| formula | symmetry | system | functional | remark | highest optical phonon frequency at Γ [cm^-1] |
|---|---|---|---|---|---|
| Cd3ZnS3Te | P3m1, #156 | (0001) biaxial strain, ε = +1.5% | DFT (PBEsol) | without LO-TO splitting | 311 |
| FeGe2 | I4/mcm | at 9 GPa | MACE-MPA-0 (machine-learned potential) | without LO-TO splitting | 306 |